Calculated properties

* Sr5Sn4 (C2/m): r2SCAN maximum ρλ over the transport axes 183 ×10⁻¹⁶ Ω m²
* SrMg3Ir (P4/nmm): r2SCAN per-atom electron population of the occupied Ir(5d) states 8.9, occupied Ir 5d band centre relative to E_F -2.31 eV